Computed values

At the r²SCAN+U+rVV10 level, LiFeBr3 (Ama2) shows a hole density of states mass of 8.6 m_e, an effective density of valence states at 300 K of 6.4e+20 per cm³ and a distance to the next valence band of its spin of 0.04 eV.